DFT results

At the r2SCAN+rVV10 level, polar orthorhombic (Pca21) Hf0.5Zr0.5O2 with Pr on 18.8% of the cation sites and compensating vacancies on 4.69% of the O sites (stress-free, one quasi-random Hf13Zr13Pr6O61 cell) (remark: not checked against measurements; the polar phase is strongly distorted) shows a mean optical permittivity of 4.75.

At the HSE06 level, a defect pair of a substitutional N dopant and a substitutional Al dopant in diamond (C) (charge +1, spin 1/2, about Cs symmetry, nucleus: C with 4 C at 1.50 to 1.56 Å, 1.5 Å from the atom with the most spin, mean of 2 alike) (remark: probably depends on the cell's size) shows a principal ¹³C hyperfine value (smallest in size) of -2.02 MHz, a principal ¹³C hyperfine value (middle in size) of -8.14 MHz, a principal ¹³C hyperfine value (largest in size) of -8.68 MHz and a core-polarization part of the isotropic ¹³C hyperfine coupling of -1.32 MHz.

According to r2SCAN+rVV10, Al(NMe2)3 adsorbed on Si(111), with one H on each top Si atom (coverage 0.87 per nm², intact) (remark: not checked against measurements; counts from the monomer, though the vapour can be largely dimers) has an adsorption energy (negative if bound) of -0.61 eV.

At the HSE06 on r2SCAN geometries level, interstitial Ca in amorphous SiOCN containing 11% H (ground-state site in each structural model, averaged over models) (remark: not checked against measurements; the glass is a bond-switching model; a charge between them is left out, as it didn't stay on the guest) shows a transition level above valence band (+2/0) of 2.90 eV.

According to optB88-vdW//rev-vdW-DF2, the surface step Ru(C₆H₆)(ads) → Ru(ads) + C₆H₆(ads) on RuAl(110) with mixed Al/Ru termination (remark: the same calculation in rev-vdW-DF2 missed its lab check) has an activation barrier from the adsorbed reactant of 1.14 eV.

At the r2SCAN ΔSCF on r2SCAN+rVV10 geometries level, an In atom (in C2H6In; bonded to 2 C, and to 2 O of the surface) of the adsorbed product of the step InMe3 → InMe2* + Me* on clean rutile TiO₂(110) surface (surface concentration Γ = 0.87 nm⁻²) (remark: not checked against measurements; the product may have lower forms) shows a core-level In 3d5/2 binding-energy shift (relative to In bonded to 3 C in gaseous InMe3) of 0.10 eV, an initial-state part of the In 3d5/2 shift (relative to In bonded to 3 C in gaseous InMe3) of 1.43 eV and a final-state (screening) part of the In 3d5/2 shift (relative to In bonded to 3 C in gaseous InMe3) of -1.33 eV.

According to HSE06, Cr on La's site in hexagonal La2O3 (P-3m1) (charge -2, spin 5/2, about C1 symmetry, nucleus: La with 8 O at 2.35 to 2.92 Å, 5.52 Å from the atom with the most spin) (remark: this charge is never the stable one; the ground state is unsure) has a net spin on the atom (in its Voronoi cell) of 0.004 electrons, a net d spin on the atom (in its PAW sphere) of 0.002 electrons and a net f spin on the atom (in its PAW sphere) of 0.001 electrons.

According to r2SCAN on PBEsol geometries, a-Ru₃₆Al₂₄N₄₀ (amorphized by a melt-quench cycle) (remark: some light atoms bonded to each other; its elements have begun to separate, so it may depend on the cell's size; a learned potential made the glass) has a density of states at the Fermi level of 0.43 states/(eV atom).

At the r2SCAN level, an O atom (bonded to 4 In at 2.06 to 2.20 Å) in amorphous In-Ga-Zn oxide (In:Ga:Zn = 3:2:1) (defect-free, quenched sample 6) (remark: such values missed their lab check; a learned potential made the glass) shows a quadrupole coupling C_Q of ¹⁷O of -1.05 MHz and a field-gradient asymmetry η of 0.14.

At the RPBE ΔSCF on r2SCAN+rVV10 geometries level, a C atom (bonded to H and 2 C; one of 2 alike) of intact adsorbed ScCp3 on pristine Cu(111) (surface concentration Γ = 1.14 nm⁻²) (remark: its lab check passed, but had no case like this; partly dissociated, with a bond stretched by over 18%) shows a core-level C 1s binding energy (from the Fermi level, calibrated to one measured line) of 284.20 eV.

At the r2SCAN ΔSCF on r2SCAN+rVV10 geometries level, an N atom (bonded to 2 C and Zr, and to Zr of the surface; one of 2 alike) of intact adsorbed ZrCp(NMe2)3 on ZrO₂(1̄11) (monoclinic, hydroxylated, bridging OH at 4.5 nm⁻²) (surface concentration Γ = 0.75 nm⁻²) (remark: its lab check passed, but had no case like this; partly dissociated, with a bond stretched by over 18%; a bond of the surface opens) shows a core-level N 1s binding energy (from the vacuum level of the adsorbate-free surface, calibrated to one measured line) of 402.48 eV.

According to harmonic transition-state theory on optB88-vdW//rev-vdW-DF2, the reaction Rh(C2H4)2(Cp)* → Rh(C2H4)(Cp)* + C2H4* on Rh(100) (remark: the same calculation in rev-vdW-DF2 missed its lab check on barriers; an adsorbate's ring lies on the surface, and has nearly left its metal; an earlier saddle may be higher) has a log10 of the forward rate constant in s⁻¹ (200 °C) of 12.9, a log10 of the forward rate constant in s⁻¹ (300 °C) of 12.8 and a log10 of the forward rate constant in s⁻¹ (400 °C) of 12.8.

According to RPBE on rescaled r2SCAN geometries, Cᵢ diffusion in hexagonal Ta₅N₆ (No. 193) (resting state: C_N + kicked-out N) (remark: not checked against measurements; the real crystal is probably full of vacancies, unlike this ideal one) has a migration barrier for diffusion within the (001) plane (without zero-point energy) of 3.00 eV and a migration barrier for diffusion within the (001) plane (with zero-point energy from r2SCAN) of 2.96 eV.

At the HSE06 level, an O atom (bonded to 1 Zn at 2.06 Å and 3 In at 2.12 to 2.18 Å; 5.3 Å from the defect's centre; 4.7 Å into the amorphous InGaZnO4 from the other interface) at an O vacancy (charge +2; 6.3 Å into the amorphous InGaZnO4 from the interface) in a stack of amorphous HfO2 on amorphous InGaZnO4 (remark: one small model of the interface; includes a wider rearrangement of the stack; atoms move off their sites) shows an intrinsic-atomic-orbital (IAO) charge of O (ground state) of -0.93 e.

According to HSE06, oxygen vacancy with incorporated selenium near the interface between amorphous SiO₂ and the amorphous InGaZnO₄ beneath it (0.8 Å from interface 1 on the amorphous InGaZnO₄ side) (remark: one site in one model; the glass itself may hold the carrier; this method missed its lab check) has a transition level above valence band of amorphous InGaZnO4 (+2/0) of 1.95 eV.

At the r2SCAN level, the recoil ejection of AlF from the surface of rearranged form of amorphous Al2O3 with OH, then modified (OH replaced by F: 3.6 per nm²) (kick along the outward normal to the group AlF as a whole with ligands that it shared with its neighbours, which has 4 Al-O and 1 F-Al bonds to the surface and whose Al lies 2.39 Å below the highest atom, 1.11 nm² cell at 0 K) (remark: a learned potential made the glass) shows a mean Bader charge of the O bonded to it (before the kick) of -1.65 e.